[ωB97M-V//ωB97X-D3(BJ)] GaH₂⁻ formation by dissociative electron attachment to gas-phase GaH₂(hmds), with neutral hmds as co-fragment, hmds: bis(trimethylsilyl)amido (remark: not checked against measurements): thermochemical threshold at 0 K = 2.92 eV
[CCSD(T)//ωB97X-D3(BJ)] gas-phase dissociative electron attachment e⁻ + BMe2(CH2SiMe3) → BMe(CH2SiMe3)⁻ + CH3 (remark: not checked against measurements): thermochemical threshold at 0 K = 4.17 eV
[B2GP-PLYP-D3(BJ)//ωB97X-D3(BJ)] gas-phase ion-pair production with cation rearrangement (e⁻ + MgH(NiPr₂) → MgH⁻ + NiPr₂⁺ + e⁻) (remark: not checked against measurements): thermochemical threshold at 0 K = 7.00 eV
[CCSD(T)//ωB97X-D3(BJ)] the gas-phase ion-pair formation e⁻ + Mg(OEt)2 → Mg(OEt)⁻ + OEt⁺ (rearranged) + e⁻ (remark: not checked against measurements): thermochemical threshold at 0 K = 9.23 eV
[r2SCAN-D4//ωB97X-D3(BJ)] gas-phase dissociative ionization e⁻ + As(NEtMe)2(OH) → As(NEtMe)2 + OH⁺ + 2 e⁻ (remark: not checked against measurements): thermochemical threshold at 0 K = 16.51 eV
[CCSD(T)//ωB97X-D3(BJ)] the gas-phase dissociative ionization e⁻ + InMe(Me-amd) → In(Me-amd) + CH3⁺ + 2 e⁻, Me-amd: N,N'-dimethylacetamidinato (remark: not checked against measurements): thermochemical threshold at 0 K = 10.68 eV
[PBE0-D3(BJ)//ωB97X-D3(BJ)] the gas-phase dissociative electron attachment e⁻ + CrO2(NMe2)2 → CrO2(NMe2)⁻ + NMe2 (remark: not checked against measurements; the double hybrid and the other functionals disagree): thermochemical threshold at 0 K = 0.22 eV
[B2GP-PLYP-D3(BJ)//ωB97X-D3(BJ)] gas-phase ion-pair formation e⁻ + Mg(OH)(dmap) → Mg(OH)⁻ + dmap⁺ (rearranged) + e⁻, dmap: 1-dimethylamino-2-propoxo (remark: not checked against measurements): thermochemical threshold at 0 K = 8.11 eV
[PBE0-D3(BJ)//ωB97X-D3(BJ)] the gas-phase ion-pair formation e⁻ + Pd(NH2)(acac) → Pd(acac)⁺ + NH2⁻ + e⁻, acac: acetylacetonato (remark: not checked against measurements): thermochemical threshold at 0 K = 9.07 eV
[ωB97M-V//ωB97X-D3(BJ)] gas-phase dissociative electron attachment e⁻ + YEt2(OH) → YEt(OH)⁻ + C2H5 (remark: not checked against measurements): thermochemical threshold at 0 K = 1.92 eV
[PBE0-D3(BJ)//ωB97X-D3(BJ)] the gas-phase dissociative ionization e⁻ + TePhCl → TeCl + Ph⁺ + 2 e⁻ (remark: not checked against measurements): thermochemical threshold at 0 K = 10.91 eV
[PBE0-D3(BJ)//ωB97X-D3(BJ)] gas-phase dissociative electron attachment e⁻ + MgCp(OtBu) → Mg(OtBu) + Cp⁻ (remark: not checked against measurements): thermochemical threshold at 0 K = 1.67 eV
[PBE0-D3(BJ)//ωB97X-D3(BJ)] gas-phase dissociative ionization e⁻ + AsMe2(NiPr2) → AsMe2⁺ + NiPr2 + 2 e⁻ (remark: not checked against measurements): thermochemical threshold at 0 K = 10.10 eV
[PBE0-D3(BJ)//ωB97X-D3(BJ)] the gas-phase dissociative electron attachment e⁻ + AlMe3(PH3) → AlMe2(PH3)⁻ (as loosely held pieces) + CH3 (remark: not checked against measurements; another form is lower in this method): thermochemical threshold at 0 K = 2.90 eV
[CCSD(T)//ωB97X-D3(BJ)] gas-phase dissociative ionization e⁻ + Te(NH2)(NHtBu) → Te(NH2) + NHtBu⁺ (rearranged) + 2 e⁻ (remark: not checked against measurements): thermochemical threshold at 0 K = 7.24 eV
[CCSD(T)//ωB97X-D3(BJ)] gas-phase dissociative ionization e⁻ + WO2Et2 → W(O)Et2 + O⁺ + 2 e⁻ (remark: not checked against measurements; a ground state's spin is unsure): thermochemical threshold at 0 K = 21.16 eV
[CCSD(T)//ωB97X-D3(BJ)] ion-pair production in the gas phase (e + ZrF₄(OH₂) → H₂O⁺ + ZrF₄⁻ + e) (remark: not checked against measurements): thermochemical threshold at 0 K = 12.70 eV
[r2SCAN-D4//ωB97X-D3(BJ)] gas-phase electron-impact dissociative ionization e + SeH(NiPr₂) → Se(NiPr₂)⁺ + H + 2e (remark: not checked against measurements): thermochemical threshold at 0 K = 9.78 eV
[ωB97M-V//ωB97X-D3(BJ)] the gas-phase ion-pair formation e⁻ + SiF3(iPr-amd) → SiF3⁻ + iPr-amd⁺ (rearranged) + e⁻, iPr-amd: N,N'-diisopropylacetamidinato (remark: not checked against measurements): thermochemical threshold at 0 K = 7.83 eV
[PBE0-D3(BJ)//ωB97X-D3(BJ)] gas-phase ion-pair formation e⁻ + HfCl3(hmds) → HfCl3⁻ + hmds⁺ (rearranged) + e⁻, hmds: bis(trimethylsilyl)amido (remark: not checked against measurements): thermochemical threshold at 0 K = 9.36 eV
[r2SCAN-D4//ωB97X-D3(BJ)] gas-phase ion-pair formation e⁻ + AlMe2(iPr-amd) → AlMe(iPr-amd)⁺ + CH3⁻ + e⁻, iPr-amd: N,N'-diisopropylacetamidinato (remark: not checked against measurements): thermochemical threshold at 0 K = 8.43 eV
[r2SCAN-D4//ωB97X-D3(BJ)] gas-phase dissociative electron attachment e⁻ + Si(OMe)3(acac) → Si(OMe)2(acac)⁻ (rearranged) + OCH3, acac: acetylacetonato (remark: not checked against measurements): thermochemical threshold at 0 K = 2.47 eV
[r2SCAN-D4//ωB97X-D3(BJ)] the gas-phase dissociative ionization e⁻ + PtMe2(PMe3) → PtMe(PMe3) + CH3⁺ + 2 e⁻ (remark: not checked against measurements): thermochemical threshold at 0 K = 12.63 eV
[r2SCAN-D4//ωB97X-D3(BJ)] gas-phase ion-pair formation e⁻ + BMe2(CH2SiMe3) → BMe2⁺ + CH2SiMe3⁻ + e⁻ (remark: not checked against measurements): thermochemical threshold at 0 K = 9.58 eV